Computed values

compound & symmetry & system & method & remark & formation energy [eV] \\
\hline
MgZn$_2$O$_3$ & No. 157 & neutral missing O atom (next to 4 Zn), relative to the pure elements, supercell of 36 atoms & revPBE & doubtful: it includes the strain energy of another functional's geometry & 3.0 \\
SnGeSiN$_4$ & No. 6 & neutral Si-on-Ge antisite defect (site 2 of 2), relative to the pure elements, supercell of 28 atoms & PBE & - & -2.3 \\
In6Se5S & Cm & neutral Se vacancy (site 3 of 5), 36-atom cell, from the pure elements & MACE-MPA-0+D3(BJ) (machine-learned potential) & - & 2.3 \\
Al$_2$AsP & No. 156 & neutral native Al interstitial, relative to the pure elements, supercell of 48 atoms & PBEsol+D3(BJ) & doubtful: it includes the strain energy of another functional's geometry & 3.0 \\
Hf$_2$TiCN$_2$ & No. 139 & neutral C-on-N antisite defect, relative to the pure elements, supercell of 30 atoms & SevenNet-l3i5 (machine-learned potential) & - & 1.6 \\
TiMoN & No. 157 & neutral missing N atom (site 2 of 2), relative to the pure elements, supercell of 27 atoms & LDA & doubtful: it includes the strain energy of another functional's geometry & 5.0 \\
InGa5N6 & P3m1 & neutral Ga vacancy (site 2 of 5), 36-atom cell, from the pure elements & r2SCAN & - & 8.1 \\
Zr$_5$Al$_2$C$_3$ & No. 12 & neutral C-on-Al antisite defect, relative to the pure elements, supercell of 30 atoms & r2SCAN & doubtful: it includes the strain energy of another functional's geometry & 3.0 \\
HfNbTi$_2$O$_8$ & No. 35 & neutral missing Ti atom (site 2 of 2), relative to the pure elements, supercell of 24 atoms & vdW-DF-C09 & doubtful: it includes the strain energy of another functional's geometry & 9.5 \\
MgZnO2 & P3m1 & neutral Mg-on-Zn antisite, 36-atom cell, from the pure elements & r2SCAN & doubtful: it includes the strain energy of another functional's geometry & -2.5 \\
Ga$_6$AlAs$_6$Sb & No. 1 & neutral missing Ga atom (site 2 of 6), relative to the pure elements, supercell of 28 atoms & PBEsol & doubtful & 3.1 \\
LiPtIn2 & Fm-3m & neutral Li-on-In antisite, 32-atom cell, from the pure elements & PET-MAD-S 1.6 (machine-learned potential) & - & -0.5 \\
W$_2$Mo$_2$Se$_7$Te & No. 6 & neutral Mo-on-Se antisite defect (site 2 of 7), relative to the pure elements, supercell of 24 atoms & PBE & doubtful: it includes the strain energy of another functional's geometry & 4.6 \\
AgInFe4O8 & I-4m2 & neutral O vacancy (next to 1 Ag and 3 Fe), 28-atom cell, from the pure elements & WC & doubtful: it includes the strain energy of another functional's geometry & 2.2 \\
ZrSn3S8 & C2/m & neutral S vacancy (site 1 of 4), 24-atom cell, from the pure elements & MACE-MPA-0 (machine-learned potential) & doubtful: it includes the strain energy of another functional's geometry & 1.3 \\
HfTi$_3$N$_4$ & No. 166 & neutral missing Ti atom (site 2 of 2), relative to the pure elements, supercell of 32 atoms & PBEsol & - & 4.0 \\
ZnSnBi2 & R3m & neutral Sn-on-Bi antisite (next to 1 Sn and 3 Zn), 28-atom cell, from the pure elements & PBE & - & 0.3 \\
NaCuO & I4/mmm & neutral Cu vacancy, 36-atom cell, from the pure elements & PBE+D3(BJ) & doubtful: it includes the strain energy of another functional's geometry & 1.3 \\
Ge$_5$SiN$_8$ & No. 82 & neutral native N interstitial, relative to the pure elements, supercell of 28 atoms & PET-OMat-S+D3(BJ) (machine-learned potential) & - & 3.8 \\
Ga$_{10}$AlInP$_{10}$As$_2$ & No. 1 & neutral missing P atom (site 6 of 10), relative to the pure elements, supercell of 24 atoms & r2SCAN+D3(BJ)-ATM & doubtful: it includes the strain energy of another functional's geometry & 2.4 \\
HfSn$_3$C$_4$ & No. 215 & neutral O interstitial, relative to the pure elements, supercell of 32 atoms & PBE & - & -0.9 \\
SnGe$_7$ & No. 38 & neutral missing Ge atom (site 5 of 5), Sn-rich environment, 32 atoms per supercell & PBE & - & 2.4 \\
PbCdI4 & P3m1 & neutral Cd on the Pb site (Cd_{Pb}), 24-atom simulation cell, with respect to the elemental phases & LDA & - & 0.2 \\
Hf$_4$TiS$_{10}$ & No. 2 & neutral H interstitial, relative to the pure elements, supercell of 30 atoms & PBE+D3(BJ) & - & 0.3 \\